Compound & Space group & Case & Method & Result & measured \\
\hline
Sc$_{4}$SnAsTe$_{2}$ & P2/m & using the Sc$_{4}$GeAsTe$_{2}$ cell parameters & HSE & electronic density of states near the Fermi level (within about 0.2 eV) 0.284 states/eV per atom; Voigt–Reuss–Hill shear modulus 50.11 GPa; E$_{VRH}$ 126.2 GPa; isotropic Poisson ratio (VRH) 0.259; longitudinal wave velocity of the polycrystalline aggregate 5.205 km s⁻¹; speed of sound (shear waves, polycrystal) 2.968 km s⁻¹ & - \\
Co$_{4}$PtCu & P$\bar{6}$ & - & r²SCAN & electronic density of states near the Fermi level (within about 0.2 eV) 0.705 states/eV per atom; spin polarization P close to the Fermi level -59.34 %; Voigt–Reuss–Hill shear modulus 72.65 GPa; E$_{VRH}$ 195.6 GPa; elastic stiffness coefficient c$_{11}$ 309.5 GPa; elastic stiffness coefficient c$_{12}$ 207.5 GPa & - \\
TiNi$_{2}$Ga & P4/mmm & (001)-plane biaxial strain: -0.8% & GGA-PBEsol & electronic density of states near the Fermi level (within about 0.2 eV) 0.794 states/eV per atom; Fermi velocity averaged over the Fermi surface 2.839 10⁵ m/s; energy relative to the unstrained structure 1.277 meV atom⁻¹; average in-plane stress (tensile positive) -1.736 GPa & - \\
Ba$_{2}$OsP$_{2}$ & I4/mmm & at 3 GPa & r²SCAN & electronic density of states near the Fermi level (within about 0.2 eV) 0.431 states/eV per atom; spin polarization P close to the Fermi level -42.68 %; max. atomic spin moment m$_{s}$ 0.391 Bohr magnetons & - \\
LaAgSe & P4/nmm & - & MS0 & electronic density of states near the Fermi level (within about 0.2 eV) 0.158 states/eV per atom & - \\
Zr$_{4}$Ga$_{2}$S & C2/m & - & r²SCAN & electronic density of states near the Fermi level (within about 0.2 eV) 0.676 states/eV per atom & - \\
FeCo$_{2}$Ge & P4/mmm & (001)-plane biaxial strain: -1.6% & TM & electronic density of states near the Fermi level (within about 0.2 eV) 0.551 states/eV per atom; Fermi velocity averaged over the Fermi surface 3.394 10⁵ m/s; spin polarization P close to the Fermi level -28.95 %; max. atomic spin moment m$_{s}$ 2.709 Bohr magnetons & - \\
Pb4Bi2O & I4/mmm & - & r²SCAN & electronic density of states near the Fermi level (within about 0.2 eV) 0.189 states/eV per atom & - \\
ZrTa2Fe3 & P4/mmm & +2.4% biaxial strain in the (001) plane, other dimensions held & AM05 & electronic density of states near the Fermi level (within about 0.2 eV) 0.804 states/eV per atom; spin polarization P close to the Fermi level 61.23 %; max. atomic spin moment m$_{s}$ 0.903 Bohr magnetons; energy relative to the unstrained structure 22.82 meV atom⁻¹; average in-plane stress (tensile positive) 10.33 GPa & - \\
NpP (neptunium monophosphide) & P$\bar{6}$m2 & - & LDA (VWN) & electronic density of states near the Fermi level (within about 0.2 eV) 2.911 states/eV per atom; Fermi velocity averaged over the Fermi surface 1.057 10⁵ m/s; spin polarization P close to the Fermi level 89.10 %; max. atomic spin moment m$_{s}$ 3.420 Bohr magnetons & NpP (NaCl type, Fm-3m): ordered moment 1.8 μB (for Np, smaller of two moments in 3+3- structure) \\
Au$_{5}$PbGe & P4/mmm & - & HSE & electronic density of states near the Fermi level (within about 0.2 eV) 0.278 states/eV per atom; elastic stiffness coefficient c$_{11}$ 102.4 GPa; elastic stiffness coefficient c$_{12}$ 83.48 GPa; elastic stiffness coefficient c$_{13}$ 90.10 GPa; elastic stiffness coefficient c$_{33}$ 128.2 GPa; elastic stiffness coefficient c$_{44}$ -0.46 GPa & - \\
Nb$_{5}$Pd$_{2}$ & I4/mmm & - & WC & electronic density of states near the Fermi level (within about 0.2 eV) 0.912 states/eV per atom & - \\
Hf$_{4}$PtPd & P4/mmm & - & GGA-PBEsol & electronic density of states near the Fermi level (within about 0.2 eV) 0.527 states/eV per atom & - \\
RuCu$_{3}$Al$_{6}$ & P3m1 & - & WC & electronic density of states near the Fermi level (within about 0.2 eV) 0.203 states/eV per atom & - \\
Ni$_{6}$ZnIn & P$\bar{6}$m2 & spin-paired calculation & WC & electronic density of states near the Fermi level (within about 0.2 eV) 1.632 states/eV per atom & - \\
TaSn & I4/mmm & using the VSn cell parameters & GGA-PBEsol & electronic density of states near the Fermi level (within about 0.2 eV) 0.793 states/eV per atom; Fermi velocity averaged over the Fermi surface 3.964 10⁵ m/s & - \\
Y$_{3}$PSb$_{2}$ & P$\bar{3}$m1 & (0001)-plane biaxial strain: +0.75% & MGGAC & electronic density of states near the Fermi level (within about 0.2 eV) 0.096 states/eV per atom & - \\
Fe$_{5}$Al$_{3}$ & Cmmm & ε_[001] = -1.5%, uniaxial & DFT-LDA & electronic density of states near the Fermi level (within about 0.2 eV) 0.907 states/eV per atom; spin polarization P close to the Fermi level -31.50 %; max. atomic spin moment m$_{s}$ 1.926 Bohr magnetons; energy relative to the unstrained structure 2.594 meV atom⁻¹; uniaxial stress (+ tensile, − compressive) -5.305 GPa & - \\
NbB2 & P6/mmm & on the lattice of WB2 & BLYP & electronic density of states near the Fermi level (within about 0.2 eV) 0.344 states/eV per atom; Fermi velocity averaged over the Fermi surface 8.452 10⁵ m/s & - \\
Zr$_{2}$WC$_{2}$ & P4/mbm & - & HSE12s & electronic density of states near the Fermi level (within about 0.2 eV) 0.198 states/eV per atom & - \\
Ni2Se3 & R-3m & - & rev-vdW-DF2 & electronic density of states near the Fermi level (within about 0.2 eV) 0.480 states/eV per atom & - \\
Sc$_{4}$Ag$_{2}$CuAl & R$\bar{3}$m & - & HSE & electronic density of states near the Fermi level (within about 0.2 eV) 0.577 states/eV per atom; Voigt–Reuss–Hill shear modulus 39.74 GPa; E$_{VRH}$ 103.1 GPa; elastic stiffness coefficient c$_{11}$ 148.4 GPa; elastic stiffness coefficient c$_{12}$ 63.17 GPa; elastic stiffness coefficient c$_{13}$ 43.62 GPa & - \\
AuAlOSe & P4/nmm & - & rev-vdW-DF2 & electronic density of states near the Fermi level (within about 0.2 eV) 0.228 states/eV per atom & - \\
Pd$_{4}$AuCuSn$_{4}$ & Pm & ε_[010] = +1.2%, uniaxial & r²SCAN & electronic density of states near the Fermi level (within about 0.2 eV) 0.324 states/eV per atom; energy relative to the unstrained structure 0.821 meV atom⁻¹; uniaxial stress (+ tensile, − compressive) 1.171 GPa & - \\